DFT results

When InS (Pnnm) is measured, the band gap is 1.9 eV (orthorhombic). orthorhombic indium monosulfide was studied in HSE06, where its calculated band-gap energy equals 1.61 eV.

Within PBEsol, a (100)-oriented surface of Fe1 P1 Pd1 (P4/nmm, tetragonal) (t_film = 9.0 Å) is found to have a DOS within ~0.2 eV of E_F of 0.851 states/eV per atom, a spin polarization P close to the Fermi level of -13.67 % and a largest local magnetic moment (spin contribution) of 1.701 Bohr magnetons.

The neutral Hᵢ defect in Ge7 S1 Se5 Te1 (Cm, monoclinic) (supercell of 42 atoms) was studied in PBEsol, where its largest atomic shift in the host crystal equals 0.385 Å.

Cu1 Ga1 Zr4 (I422, tetragonal) was studied in PBEsol, where its DOS within ~0.4 eV of E_F equals 1.054 states/eV per atom.

A (100)-oriented surface of Ag4 Al2 La1 (I4/mmm, tetragonal) (t_film = 3.5 Å) was studied in MACE-MPA-0 (machine-learned potential), where its surface energy σ equals 0.91 J/m2.

The neutral Pb_{S} defect in Pb1 S6 Ta3 (P6₃/mcm, hexagonal) (supercell of 40 atoms) was studied in r²SCAN+SOC, where its DOS within ~0.4 eV of E_F equals 0.300 states/eV per atom.

Within r²SCAN+SOC, the In_{Ga} defect in Al1 Cu1 Ga1 Hf1 (Pmmm, orthorhombic) (substituted fraction x = 1/8) (remark: doubtful: it includes the strain energy of another functional's geometry) is found to have a substitution energy E_sub of 0.77 eV.

The neutral V_{Nb} defect (site 2 of 4) in As2 Nb3 P1 (Imm2, orthorhombic) (supercell of 36 atoms) was studied in HSE06, where its DOS within ~0.4 eV of E_F equals 0.325 states/eV per atom.

Ge1 Sc1 Zr1 (P4/nmm, tetragonal) was studied in r²SCAN, where its DOS within ~0.2 eV of E_F equals 0.586 states/eV per atom.

The Pt_{Hg} defect in Hg2 Mo2 O7 (P2/c, monoclinic) (substituted fraction x = 1/8) was studied in PET-OMAD-S (machine-learned potential), where its substitution energy E_sub equals 1.38 eV.

Zr3GeSi (Cmmm) was studied in LDA (remark: doubtful: it includes the strain energy of another functional's geometry), where its ΔH_f equals -0.92 eV/atom.

Within r²SCAN+rVV10, Cr2 S1 Te5 Ti1 (Cm, monoclinic) is found to have a net spin moment of 0.60 Bohr magnetons per atom.

Within WC, Al4 Ti1 (I4/m, tetragonal) (remark: doubtful: it includes the strain energy of another functional's geometry) is found to have a ΔH_f of -0.22 eV/atom.

Within SevenNet-l3i5 (machine-learned potential), Ba1 O3 Sn2 (Imma, orthorhombic) (remark: doubtful: it relaxed to a cell whose proportions differ from the given one's by over 8%; without LO-TO splitting) is found to have a maximum zone-center phonon frequency (no LO-TO splitting) of 444 cm^-1.

The neutral Al_{Rh} defect in Al4 Co1 Rh1 Ru2 (R-3m, rhombohedral) (supercell of 32 atoms) was studied in r²SCAN, where its DOS within ~0.4 eV of E_F equals 0.290 states/eV per atom.

The (010) surface of RuNi5 (Pmmn) (7.5 Å film) was studied in r²SCAN+rVV10, where its DOS within ~0.2 eV of E_F equals 0.942 states/eV per atom, its spin polarization P close to the Fermi level equals -52.85 % and its largest local magnetic moment (spin contribution) equals 1.496 Bohr magnetons.